First-principles data

barium bismuth oxide Ba$_3$Bi$_5$O$_{12}$ (space group No. 230); r2SCAN, with independent particles; film k at 248 nm: 0.60; optical constant n of the film at a wavelength of 248 nm: 2.18
vanadium nickel phosphide VNi$_2$P$_3$ (space group No. 26), (110) face, NSP calculation; r2SCAN; work function Φ: 5.33 eV
Ag$_3$Sn$_2$Si$_3$P$_6$ (space group No. 217); r2SCAN; modulus of elasticity in shear: 39 GPa; E-modulus: 100 GPa
Ba$_3$(BO$_3$)P(11$\bar{2}$4) (space group No. 194); r2SCAN; VBM depth below vacuum: 1.87 eV
ZnSc2Se4 (space group Fd-3m), (111) surface; r2SCAN; surface energy per unit area: 0.67 J/m2
tantalum nitride Ta$_4$N$_5$ (space group No. 87), (001) face; r2SCAN; work function Φ: 2.92 eV
SrCu2Ga (space group R-3m); r2SCAN, from the Fermi surface; average Drude plasma frequency: 5.78 eV
Sr3MgTa2O9 (space group P-3m1), gap: own; MPB, on r2SCAN; minimum wavelength for anomalous GVD in a waveguide: 672 nm
strontium lanthanum telluride SrLa$_3$Te$_4$ (space group No. 65); the Boltzmann equation for a metal (r2SCAN, scaled by Ziman's formula, with PBEsol's spin-orbit correction); ρ$_{ph}$(77 K) from Ziman's formula (r2SCAN, with any SOC correction): 8.74 μΩ·cm
Rh$_2$(SO$_4$)$_3$ (space group No. 148); Meep, on r2SCAN with the gap of HSE06; wire-grid PER at 193 nm: 17.6 dB; WGP transmittance at 193 nm: 32 %
intermetallic TaRu$_2$(011) (space group No. 62); r2SCAN; surface energy per unit area: 3.02 J/m2
CdSnAsP (space group I212121), (103) surface; r2SCAN; surface energy per unit area: 0.66 J/m2
sodium hafnium sulfide NaHf$_3$S$_6$ (space group No. 12), (001) face; r2SCAN+rVV10; surface energy per unit area: 0.30 J/m2
Sc$_2$SbTe(10$\bar{1}$0) (space group No. 194); r2SCAN+rVV10; surface energy per unit area: 0.88 J/m2
intermetallic NiAuBi$_2$ (space group No. 164); r2SCAN+rVV10; middle principal plasma frequency normalised by the highest: 1; flat-surface solar absorptance: 30 %; visible light transmittance of a film 200 nm thick: 0.00 %; negative of the ratio of the real to the imaginary part of the permittivity at 555 nm: 0.35; R at 555 nm: 65 %; polarization contrast in reflectance at 555 nm: 8 points
2H-SiC(10$\bar{1}$0) (space group No. 186); r2SCAN; surface energy per unit area: 2.60 J/m2 [measured: SiC (phase not stated): mean surface energy = 2.8 J/m² (ceramic)]
magnesium zinc oxide MgZn$_3$O$_4$ (space group No. 31), (230) face; r2SCAN+rVV10; surface energy per unit area: 1.42 J/m2
scandium hafnium nitride ScHf$_3$N$_4$ (space group No. 221), element: Sc; r2SCAN, harmonic; lowest Γ-point optical phonon frequency (r2SCAN, negative if imaginary): 150 1/cm; highest zone-centre mode frequency from r²SCAN, neglecting LO–TO splitting: 512 1/cm; r2SCAN frequency of the softest cell-doubling mode (imaginary shown as negative): 111 1/cm; largest imaginary phonon frequency (r2SCAN, given as negative, 0 if none): 0 1/cm; highest frequency in the r²SCAN phonon dispersion: 554 1/cm; mean phonon wavenumber at the r²SCAN level: 339 1/cm
ordoñezite (ZnSb$_2$O$_6$), (110) face; r2SCAN; VBM depth below vacuum: 7.59 eV
cubic PbHfO$_3$ (space group No. 221); r2SCAN; clamped-ion permittivity ε$_∞$ computed with the r2SCAN functional: 6.01
manganese cobalt silicide MnCoSi$_2$ (space group No. 4); r2SCAN; formation energy from the elements: -0.36 eV/atom
mercury zinc telluride HgZn$_2$Te$_3$ (space group No. 44), (130) face; r2SCAN; surface energy per unit area: 0.32 J/m2
Hf5Sn3B (space group P63/mcm); r2SCAN; ρ(300 K) for 8 nm × 8 nm wire from r2SCAN: 38.3 μΩ·cm
Sc2CoIn (space group P4/mmm); r2SCAN+rVV10; modulus of elasticity in shear: 54 GPa; E-modulus: 135 GPa